Computed values

rev-vdW-DF2 run on AuCa2Pd (space group Amm2, No. 38) finished: volume = 24 Å³/atom
DFT (PBEsol) run on AsGe2Mg2P3 (space group C2, No. 5) finished: volume = 23 Å³/atom
hybrid DFT (HSE06) run on ScZnIn2 (space group P4/mmm) finished: volume = 21 Å³/atom
AM05 run on MgTe (space group F-43m), +2% uniaxial strain along [110] finished: calculated smallest direct gap = 2.380 eV; vs experiment: unstrained MgTe (zincblende, F-43m): band gap 3.4 eV (direct, low temperature)
DFT (PBEsol) run on BiLiSr (space group I41md, No. 109) (remark: without LO-TO splitting) finished: highest zone-center phonon frequency = 387 cm-1
DFT (PBEsol) run on MnSnZn (space group P4/nmm, No. 129) (remark: not the ground state) finished: bulk modulus = 97 GPa
PET-OMAD-S (machine-learned potential) run on Hg3PbS2Te2 (space group Amm2, No. 38) finished: formation energy = -0.2 eV/atom
r2SCAN+D3(BJ) run on Br3I3Li2Te (space group Cm, No. 8) finished: calculated band gap = 2.2 eV
DFT (r2SCAN) run on SbScZn2 (space group I4/mmm, No. 139), on the lattice of ScAu2Sb finished: mean distance to the nearest neighbour = 2.992 Å, mean distance from the Zn site to its 12 nearest neighbours = 3.044 Å
PET-OMat-S (machine-learned potential) run on InAl2NAs2 (space group Imm2), -0.75% biaxial strain in the (100) plane finished: lowest optical phonon at the zone centre (negative if imaginary) = 96.41 cm⁻¹
DFT (r2SCAN) run on In4PNSb2 (space group R3m) finished: lowest optical phonon at the zone centre (negative if imaginary) = 27.48 cm⁻¹
PET-OMat-S (machine-learned potential) run on AgIn3Ni (space group P3m1, No. 156) finished: bulk modulus = 68 GPa
MACE-MPA-0 (machine-learned potential) run on GaGeSb (space group R-3m, No. 166) finished: shear modulus (Hill average) = 20.27 GPa, Young's modulus (Hill average) = 53.39 GPa, elastic constant C11 = 79.12 GPa, elastic constant C12 = 34.85 GPa, elastic constant C13 = 30.04 GPa, elastic constant C33 = 90.36 GPa
N12 run on Fe2MgO3 (space group C2/m, No. 12), at 4.5 GPa (remark: not the ground state) finished: volume = 9 Å³/atom
DFT (PBEsol) run on Fe3InSn2 (space group P6/mmm, No. 191) (remark: not the ground state) finished: formation energy = 0.0 eV/atom
DFT (PBEsol) run on BrF2Na (space group P63/mmc, No. 194), -1% uniaxial strain along [0001] finished: static dielectric constant = 6